crystal  case  method  remark  segregation energy relative to a substitutional site in bulk Mo (negative = favorable segregation) [eV]
Cu at the Σ19 (116)[1-10] symmetric tilt grain boundary in bcc Mo  substituting on the most compressed Mo site, one solute atom per 0.61 nm²  r²SCAN  this method missed its lab check  -1.39